First-principles data

Within r2SCAN, a Ga atom (bonded to 4 O at 1.80 to 1.90 Å) in amorphous oxide with a metal composition of In:Ga:Zn = 1:1:2 (quenched sample no. 7, free of defects) (remark: such values missed their lab check; a learned potential made the glass; the sign means little, as η is near 1) is found to have a quadrupole coupling C_Q of ⁷¹Ga of 13.7 MHz and a field-gradient asymmetry η of 0.90. An interstitial N atom (Nᵢ) in alpha-aluminum(III) oxide in R3̄c (M_tot = 1 μ_B at q = +2, M_tot = 2 μ_B at q = +1) was studied in HSE06 (remark: the same atoms are lower as another defect; one vibration describes it poorly; such barriers missed their lab check, and real ones can be far lower), where its classical capture barrier from the configuration-coordinate curves (hole capture at charge +1) equals 0.03 eV. An O atom (bonded to 2 In and 1 Ga; 2.60 Å from the defect) at an O vacancy holding one H (charge -1; as H on metal; the missing O was bonded to 1 In and 2 Ga; nearest metals In at 1.8 Å, Ga at 1.8 Å, Ga at 2.4 Å, Zn at 2.8 Å and In at 2.9 Å) in amorphous oxide with a metal composition of In:Ga:Zn = 2:3:1 was studied in r2SCAN (remark: not checked against measurements; a learned potential made the glass; metals trap two of the electrons, and in HSE06 such forms are almost never as stable as charge +1; without the cell's charged background, about 0.2 eV higher per unit of positive charge; with the core hole its sign may differ), where its initial-state O 1s binding-energy shift (relative to its element's mean in the defect-free film) equals 0.13 eV and its initial-state O 1s binding-energy shift (relative to the same atom without the defect) equals -0.29 eV. The reaction O-SiH2(NEt2)* + NH3 → O-SiH(NH2)(NEt2)* + H2 (co-reactant's ligand exchange; following O-H* + SiH2(NEt2)2 → O-SiH2(NEt2)* + HNEt2; the grafted Si is bonded to one O of the surface) on α-cristobalite SiO2(101) with 4.9 single silanols per nm² (1.63 nm² cell) was studied in transition-state theory on RPBE//r2SCAN+rVV10 (remark: r2SCAN+rVV10 missed its lab check on barriers; a higher saddle may lie on the way), where its log10 of the rate constant of crossing the barrier in s⁻¹ (from the adsorbed state, 300 °C) equals -0.9 and its log10 of the rate constant of crossing the barrier in s⁻¹ (from the adsorbed state, 400 °C) equals 0.9. Within HSE06, H interstitial in amorphous Sn-Zn-O (Sn:Zn = 1:1) (average over sites) (remark: a learned potential made the glass; not checked against measurements; the RPA puts such levels lower in energy) is found to have a transition level below conduction band (+1/-1, counting only the hydride at -1) of -1.09 eV. An interstitial K atom (Kᵢ) in anatase titanium(IV) oxide (at the lowest point of the migration energy curve) was studied in PBEsol (remark: not checked against measurements), where its lowest principal value of the elastic dipole (positive if it expands the crystal) (charge +1, Fermi level at the valence band top) equals 3.7 eV, its middle principal value of the elastic dipole (positive if it expands the crystal) (charge +1, Fermi level at the valence band top) equals 20.2 eV and its highest principal value of the elastic dipole (positive if it expands the crystal) (charge +1, Fermi level at the valence band top) equals 28.2 eV. An ordered monolayer of the thiol C6H6S (R-SH → RS* + ½ H2, R = phenyl) on adsorbate-free Ir(111) surface (molecules packed at 4.49 per nm², 2 to a cell) was studied in optB88-vdW on rev-vdW-DF2 geometries (remark: this kind of calculation missed its lab check; such changes were mostly too negative; noisy by about 0.05 eV), where its change in work function on coating equals -2.02 eV. Within RPBE on r2SCAN+rVV10 geometries, the Mo/o-ZrO₂/Mo stack in short circuit ((001)-oriented Pca2_1 film, (110)-oriented metal) (8 cation planes thick, bcc Mo strained to fit the film, abrupt single-domain model, polarization counted from cubic fluorite, with 1/2 O removed and 1/2 F added for each outermost cation at its top interface) (remark: not checked against measurements; such voltages were far off in lab checks, mostly with the wrong sign) is found to have a built-in voltage (top electron barrier minus bottom, at zero displacement field) of 0.06 V.